Task: estimate the GGA-PBEsol result for V_{O}^× (site 2 of 4) in Ag3AsO4 (space group P-1, No. 2) (32-atom cell, from the pure elements).
Answer: formation energy 1.50 eV

Task: estimate the GGA-PBEsol result for V_{In}^× in InZnAuBa (space group R3m, No. 160) (32-atom cell, from the pure elements).
Answer: formation energy 0.92 eV